Relaxed structures from a DFT study of Be on Zn's site in Zn2SnO4 (P4122)

They can include metastable forms and reference structures, such as a clean host or a free molecule. Learned potentials proposed many of the starting structures, and made any amorphous part.

A periodic cell (BeO64Sn16Zn31, charge +1, net moment 1 μB), relaxed in HSE06 with forces of up to 0.19 eV/Å left:
112
Lattice="6.133 6.133 -8.6148 6.133 -6.133 -8.6148 -6.133 6.133 -8.6148" pbc="T T T"
O 6.022 4.595 -23.63
Zn 4.611 6.137 -23.565
O 4.528 3.194 -21.608
Sn 3.05 4.673 -21.506
Zn 6.122 4.746 -21.516
O 4.54 6.057 -21.541
O 7.707 3.205 -21.44
O 2.943 4.565 -19.45
Sn 7.561 3.074 -19.375
O 6.201 4.567 -19.426
O 2.854 1.549 -19.252
O 6.201 1.566 -19.323
O 9.066 1.588 -19.313
O 2.931 7.734 -19.288
Zn 4.598 4.587 -18.278
O 7.802 0.087 -17.286
Sn 9.286 1.476 -17.27
O 7.729 2.916 -17.328
O 1.601 2.971 -17.316
O 1.572 6.227 -17.291
O 1.582 9.078 -17.329
O 1.409 0.139 -17.173
O 4.502 0.089 -17.183
O 10.921 0.18 -17.208
Zn 6.149 1.371 -17.228
Sn 3.015 1.472 -17.184
O 4.564 6.221 -17.176
Zn -0.001 7.542 -17.226
Sn 3.072 7.585 -17.228
O 4.54 2.925 -17.137
Be 0.053 0.759 -16.683
Zn 1.573 4.606 -16.158
Zn 1.543 10.649 -16.106
O -0.042 1.487 -15.259
O 9.382 1.566 -15.19
O 3.195 7.736 -15.171
Zn 4.74 0.011 -15.074
O 3.201 1.591 -15.149
O 6.07 1.566 -15.14
Sn -1.398 3.073 -15.144
Sn 4.711 3.072 -15.085
Zn -1.385 6.136 -15.079
Zn 4.759 6.134 -15.094
O -0.081 7.72 -15.123
Sn -1.451 9.208 -15.06
O 3.189 -1.572 -14.988
O 6.055 -1.558 -15.031
O 9.322 -1.568 -14.959
O 3.215 4.547 -14.991
O -0.05 4.558 -15.029
O 6.077 4.562 -15.035
Zn 7.698 1.547 -14.014
Zn 1.561 1.552 -13.991
Zn 1.545 7.685 -14.001
O -1.558 3.181 -13.068
O 4.531 -2.908 -13.039
O 4.552 -0.07 -12.974
O 4.565 3.207 -13.025
O 4.556 6.049 -13.004
O -1.576 6.055 -12.968
Sn 3.048 -1.426 -12.925
Zn 6.124 -1.382 -12.918
O 1.552 -0.064 -12.876
O 7.704 -0.076 -12.868
Zn 0.002 4.748 -12.924
Sn 3.068 4.677 -12.937
Zn 6.143 4.751 -12.935
O 1.582 6.057 -12.875
O 7.702 -2.948 -12.768
O 1.583 3.196 -12.832
O 7.732 3.198 -12.842
Zn 4.407 7.693 -11.994
Zn 4.574 1.562 -11.851
Zn -1.549 1.578 -11.83
Zn -1.569 7.669 -11.825
O 2.914 -1.572 -10.872
O -3.196 4.555 -10.867
O 2.954 4.557 -10.867
O 6.197 -1.57 -10.809
Zn 1.385 0.011 -10.76
Zn 7.5 0.028 -10.771
Sn 1.453 3.073 -10.762
Sn 7.579 3.068 -10.783
O 0.085 4.569 -10.816
O 6.235 4.582 -10.819
Zn 1.4 6.134 -10.77
Sn 7.595 -3.005 -10.699
O 0.078 1.586 -10.714
O 2.936 1.597 -10.675
O 6.201 1.592 -10.721
Zn 4.551 -1.508 -9.693
Zn -1.543 4.59 -9.692
Zn 4.611 4.597 -9.695
O 1.581 0.085 -8.662
O 1.584 2.95 -8.703
O 4.562 0.11 -8.559
Zn 0.008 1.394 -8.613
Sn 3.062 1.466 -8.614
O 4.5 -3.121 -8.546
O -1.587 2.945 -8.531
O 4.54 2.971 -8.508
Zn 1.573 -1.556 -7.555
Zn 1.549 4.595 -7.542
O -0.075 1.588 -6.506
O 3.196 1.605 -6.549
Sn -1.444 3.079 -6.48
O 3.22 -1.584 -6.379
Zn 1.551 1.556 -5.381
Sn 3.076 -1.457 -4.331
O 1.578 -0.066 -4.237
O 0.026 1.538 -2.325
Zn 1.442 -0.038 -2.122

A periodic cell (BeO64Sn16Zn31, charge +2), relaxed in DD-RSH-CAM with forces of up to 0.13 eV/Å left:
112
Lattice="6.133 6.133 -8.6148 6.133 -6.133 -8.6148 -6.133 6.133 -8.6148" pbc="T T T"
O 5.97 4.622 -23.664
Zn 4.732 6.199 -23.466
O 4.501 3.189 -21.608
O 7.679 3.218 -21.453
Sn 3.026 4.63 -21.47
Zn 6.109 4.73 -21.512
O 4.512 6.021 -21.5
Sn 7.509 3.096 -19.409
O 2.867 4.48 -19.415
O 6.173 4.577 -19.437
O 6.203 1.566 -19.321
O 9.029 1.649 -19.333
O 2.929 7.689 -19.261
O 2.816 1.547 -19.238
Zn 4.563 4.598 -18.283
O 7.675 2.946 -17.361
O 7.954 0.129 -17.31
Sn 9.281 1.658 -17.327
O 1.562 6.205 -17.268
O 1.58 9.057 -17.334
O 4.614 0.074 -17.193
Sn 3.136 1.416 -17.212
Zn 6.218 1.364 -17.22
O 1.431 2.742 -17.249
O 4.544 6.222 -17.167
Zn 0 7.538 -17.198
Sn 3.053 7.567 -17.208
O 1.545 0.172 -17.135
O 4.511 2.93 -17.13
Be 0.467 1.361 -16.816
Zn 1.532 4.584 -16.134
Zn 1.525 10.695 -16.123
O 9.482 1.507 -15.283
O -0.041 1.562 -15.302
O 3.252 1.569 -15.17
O 3.192 7.73 -15.171
Zn 4.77 -0.015 -15.06
O 6.094 1.562 -15.149
Sn -1.425 3.117 -15.115
Sn 4.719 3.05 -15.084
Zn 4.748 6.124 -15.095
Zn -1.427 6.16 -15.058
O -0.12 7.751 -15.11
Sn -1.485 9.227 -15.052
O 3.197 4.495 -15.007
O 6.055 4.544 -15.029
O -0.079 4.582 -15.005
O 9.321 -1.567 -14.923
Zn 1.597 1.543 -14.005
Zn 7.703 1.498 -13.994
Zn 1.527 7.681 -14.007
O -1.582 3.17 -13.065
O 4.514 -2.936 -13.038
O 4.551 -0.12 -12.971
O 4.547 3.191 -13.035
Sn 3.044 4.657 -12.977
O 4.542 6.006 -13.008
Sn 3.035 -1.447 -12.947
Zn 6.113 -1.441 -12.909
O 1.548 -0.083 -12.905
Sn -3.071 4.672 -12.909
Zn 6.147 4.727 -12.947
Zn -0.006 4.755 -12.908
O -1.594 6.036 -12.95
O 1.591 6.044 -12.874
O 7.696 -0.129 -12.846
O 1.581 3.185 -12.84
O 7.763 3.152 -12.827
O 7.652 -3 -12.707
Zn 4.408 7.653 -11.985
Zn 4.579 1.512 -11.875
Zn -1.551 1.558 -11.81
Zn -1.57 7.659 -11.834
O 2.869 -1.562 -10.906
O -3.199 4.517 -10.85
O 2.949 4.521 -10.918
O 6.177 -1.619 -10.781
Zn 1.387 0.007 -10.77
Sn 7.617 3.012 -10.782
Sn 1.442 3.06 -10.784
O 6.263 4.513 -10.836
O 0.116 4.568 -10.817
Zn 1.427 6.145 -10.776
Sn 7.511 -3.087 -10.655
Zn 7.492 -0.021 -10.741
O 0.09 1.583 -10.715
O 2.946 1.622 -10.657
O 6.202 1.579 -10.71
O 5.939 -4.722 -10.563
Zn 4.602 4.163 -9.991
Zn 4.509 -1.415 -9.719
Zn -1.518 4.553 -9.688
O 5.385 -5.114 -9.288
O 1.566 0.102 -8.668
O 1.59 2.962 -8.732
Zn -0.013 1.4 -8.615
Sn 3.028 1.471 -8.594
O 4.334 -2.894 -8.462
O 4.539 0.161 -8.54
O -1.599 2.914 -8.513
O 4.509 2.958 -8.493
Zn 1.564 -1.53 -7.544
Zn 1.582 4.61 -7.545
O -0.096 1.577 -6.502
O 3.175 1.626 -6.545
Sn -1.448 3.068 -6.475
O -2.936 4.535 -6.372
O -0.072 4.546 -6.418
O 3.182 -1.578 -6.317
Zn 1.524 1.52 -5.359
O 1.56 -0.1 -4.193
Zn 1.421 -0.073 -2.069

A periodic cell (BeO64Sn16Zn31), relaxed in DD-RSH-CAM:
112
Lattice="6.133 6.133 -8.6148 6.133 -6.133 -8.6148 -6.133 6.133 -8.6148" pbc="T T T"
O 6.015 4.569 -23.621
Zn 4.614 6.122 -23.589
O 4.523 3.189 -21.622
Sn 3.044 4.658 -21.499
Zn 6.121 4.726 -21.517
O 4.535 6.032 -21.55
O 7.718 3.203 -21.43
O 2.906 4.532 -19.472
Sn 7.578 3.066 -19.378
O 6.214 4.551 -19.426
O 2.883 1.553 -19.258
O 6.226 1.567 -19.33
O 9.079 1.594 -19.299
O 2.937 7.743 -19.278
Zn 4.564 4.576 -18.298
O 7.803 0.105 -17.282
Sn 9.286 1.485 -17.268
O 7.728 2.915 -17.342
O 1.66 3.008 -17.339
O 1.577 6.257 -17.28
O 1.596 9.087 -17.339
O 4.492 0.108 -17.185
O 1.407 0.166 -17.153
O 10.89 0.17 -17.155
Zn 6.145 1.392 -17.232
Sn 3.007 1.486 -17.216
O 4.552 6.232 -17.185
Sn 3.071 7.597 -17.232
O 4.549 2.92 -17.128
Be 0.04 0.799 -16.735
Zn 1.573 4.604 -16.174
Zn 1.535 10.678 -16.114
O -0.062 1.502 -15.281
O 3.198 1.602 -15.176
O 9.377 1.574 -15.196
O 3.198 7.744 -15.186
Zn 4.719 0.012 -15.085
O 6.049 1.574 -15.138
Sn -1.413 3.07 -15.142
Sn 4.696 3.07 -15.092
Zn -1.393 6.13 -15.08
Zn 4.744 6.135 -15.087
O -0.093 7.721 -15.119
Sn -1.459 9.198 -15.054
O 3.187 -1.584 -14.977
O 9.327 -1.585 -14.951
O -0.063 4.546 -15.033
O 3.218 4.544 -14.977
O 6.058 4.552 -15.045
Zn 1.56 1.542 -14.011
Zn 7.691 1.542 -14.012
Zn 1.55 7.677 -13.994
O -1.559 3.175 -13.078
O 4.526 -2.905 -13.049
O 4.539 -0.08 -12.981
O 4.553 3.201 -13.041
O -1.569 6.033 -12.968
O 4.559 6.037 -12.996
Sn 3.054 -1.441 -12.926
Zn 6.126 -1.386 -12.924
O 1.56 -0.084 -12.885
O 7.713 -0.085 -12.877
Sn -3.051 4.67 -12.938
Zn 0.01 4.733 -12.929
Sn 3.08 4.68 -12.932
Zn 6.146 4.74 -12.948
O 1.591 6.034 -12.876
O 7.709 -2.921 -12.805
O 1.601 3.196 -12.822
O 7.746 3.193 -12.828
Zn 4.592 1.555 -11.851
Zn -1.545 1.559 -11.837
Zn -1.572 7.66 -11.817
O 2.909 -1.575 -10.883
O -3.197 4.546 -10.883
O 2.956 4.543 -10.873
O 6.201 -1.545 -10.823
Zn 1.393 0.001 -10.762
Zn 7.525 0.006 -10.765
Sn 1.461 3.072 -10.768
Sn 7.594 3.08 -10.779
O 0.104 4.561 -10.813
O 6.236 4.565 -10.827
Zn 1.423 6.138 -10.771
Sn 7.513 -3.072 -10.729
O 0.098 1.588 -10.719
O 2.938 1.606 -10.662
O 6.229 1.601 -10.721
Zn 4.568 -1.51 -9.699
Zn -1.552 4.602 -9.697
Zn 4.622 4.604 -9.687
O 1.587 0.101 -8.663
O 1.595 2.945 -8.72
O 4.558 0.128 -8.561
Zn 0.003 1.4 -8.614
Zn 6.134 1.421 -8.616
Sn 3.065 1.471 -8.611
O 4.454 -3.097 -8.519
O -1.594 2.944 -8.517
O 4.535 2.966 -8.494
Zn 1.573 -1.555 -7.553
Zn 1.549 4.599 -7.54
O 3.196 1.608 -6.561
O -0.094 1.593 -6.514
Sn -1.452 3.079 -6.472
O 3.224 -1.594 -6.362
O -0.1 4.573 -6.431
Zn 1.535 1.556 -5.364
O 1.593 -0.109 -4.29
Zn -1.54 1.56 -3.274
Zn 1.323 0.054 -2.19
O 0.083 1.581 -2.237

A periodic cell (BeO64Sn16Zn31, charge +1, net moment 1 μB), relaxed in DD-RSH-CAM with forces of up to 0.13 eV/Å left:
112
Lattice="6.133 6.133 -8.6148 6.133 -6.133 -8.6148 -6.133 6.133 -8.6148" pbc="T T T"
O 6.009 4.583 -23.631
Zn 4.598 6.131 -23.565
O 4.522 3.191 -21.622
Sn 3.055 4.667 -21.508
Zn 6.121 4.732 -21.516
O 4.538 6.04 -21.543
O 7.72 3.2 -21.428
O 2.951 4.56 -19.471
Sn 7.57 3.073 -19.375
O 6.218 4.56 -19.425
O 6.217 1.572 -19.324
O 9.069 1.593 -19.297
O 2.932 7.741 -19.279
O 2.846 1.551 -19.245
Zn 4.601 4.592 -18.278
O 7.805 0.102 -17.283
Sn 9.278 1.485 -17.26
O 7.73 2.917 -17.341
O 1.627 2.986 -17.331
O 1.578 6.249 -17.286
O 1.592 9.081 -17.339
O 4.489 0.108 -17.182
O 1.401 0.166 -17.171
O 10.911 0.194 -17.192
Zn 6.147 1.388 -17.228
Sn 3.013 1.486 -17.187
O 4.558 6.238 -17.175
Zn -0.001 7.553 -17.227
Sn 3.07 7.595 -17.23
O 4.537 2.926 -17.121
Be 0.044 0.754 -16.669
Zn 1.569 4.614 -16.16
Zn 1.539 10.654 -16.105
O -0.062 1.487 -15.26
O 3.197 1.602 -15.161
O 9.383 1.573 -15.196
O 3.196 7.747 -15.182
Zn 4.727 0.012 -15.073
O 6.051 1.572 -15.137
Sn -1.41 3.071 -15.143
Sn 4.703 3.073 -15.081
Zn -1.394 6.133 -15.081
Zn 4.748 6.134 -15.094
O -0.096 7.725 -15.121
Sn -1.461 9.204 -15.06
O 3.188 -1.579 -14.976
O 9.322 -1.58 -14.95
O -0.065 4.546 -15.032
O 3.215 4.538 -14.979
O 6.061 4.557 -15.034
Zn 1.559 1.544 -13.992
Zn 7.69 1.541 -14.01
Zn 1.537 7.677 -14.003
O -1.564 3.179 -13.078
O 4.521 -2.911 -13.048
O 4.543 -0.087 -12.971
O 4.555 3.207 -13.032
O -1.578 6.036 -12.968
O 4.55 6.033 -13.004
Sn 3.047 -1.435 -12.925
Zn 6.122 -1.39 -12.917
O 1.557 -0.084 -12.878
O 7.711 -0.095 -12.868
Zn 0.004 4.735 -12.925
Sn 3.067 4.667 -12.936
Zn 6.146 4.743 -12.934
O 1.592 6.041 -12.875
O 7.711 -2.946 -12.761
O 1.591 3.195 -12.821
O 7.743 3.196 -12.827
Zn 4.391 7.686 -12.005
Zn -1.541 1.567 -11.831
Zn 4.58 1.556 -11.849
Zn -1.56 7.66 -11.828
O 2.914 -1.582 -10.883
O -3.196 4.549 -10.877
O 2.955 4.547 -10.877
O 6.216 -1.575 -10.809
Zn 1.396 0.009 -10.76
Zn 7.516 0.029 -10.77
Sn 1.459 3.075 -10.763
Sn 7.59 3.069 -10.78
O 0.102 4.565 -10.814
O 6.25 4.579 -10.816
Zn 1.41 6.136 -10.768
Sn 7.617 -2.996 -10.699
O 0.096 1.592 -10.715
O 2.934 1.606 -10.661
O 6.219 1.599 -10.722
Zn 4.56 -1.503 -9.693
Zn -1.54 4.598 -9.692
Zn 4.618 4.6 -9.694
O 1.587 0.103 -8.662
O 1.592 2.947 -8.715
O 4.558 0.127 -8.561
Zn 0.007 1.406 -8.612
Sn 3.065 1.474 -8.611
O 4.471 -3.11 -8.532
O -1.596 2.945 -8.52
O 4.534 2.97 -8.497
Zn 1.57 -1.55 -7.554
Zn 1.544 4.598 -7.542
O 3.198 1.61 -6.561
O -0.094 1.596 -6.503
Sn -1.454 3.082 -6.481
O 3.22 -1.591 -6.366
O -0.097 4.569 -6.417
Zn 1.548 1.548 -5.385
Sn 3.078 -1.465 -4.33
O 1.586 -0.085 -4.246
O 0.058 1.571 -2.36
Zn 1.46 -0.043 -2.127
